loss of one H atom from adsorbed Ir(CH2CHCH2)3 to the Ir(111) surface, leaving Ir(CH2CHCH2)2(CH2CCH2)* and H*, at a CH2CHCH2 precoverage of 3.1 per nm², slab cell with a surface area of 1.61 nm² | rev-vdW-DF2 | C-H distance in the transition state (breaking bond) 1.66 Å | magnitude of the transition state's imaginary frequency (rigid slab) 401 cm-1 | net Bader charge on the adsorbate in the transition state -0.01 e | zero-point correction to the forward barrier -0.16 eV